GGA-PBEsol gives V2SiP2S2 (space group P-6m2) a formation energy of -0.37 eV per atom.